Task: estimate the HISS result for V_N + H near the Al<sub>2</sub>SiO<sub>5</sub>/GaN(0001) interface (0.8 Å from the Al<sub>2</sub>SiO<sub>5</sub>/N-face GaN(000-1) interface (interface 2), on the GaN side) (remark: one site in one model; one charge is only metastable; its depth differs with its charge; the same calculation in HSE06 missed its lab check).
Answer: transition level above valence band of GaN (0/-1) 4.31 eV

Q: What does TASK give for interstitial O in the near-interface region of the HfO<sub>2</sub>/GaN(0001) system (depth 4.4 Å in a-HfO<sub>2</sub> from interface 2 (N-face GaN (000-1) against HfO<sub>2</sub>), coordinated by 3 Hf and 1 O at q = 0, by 4 Hf at q = -2) (remark: one site in one model; one charge is only metastable; not converged with the cell's size; the same calculation in HSE06 missed its lab check)?
A: The transition level above valence band of GaN (-1/-2) is -0.09 eV.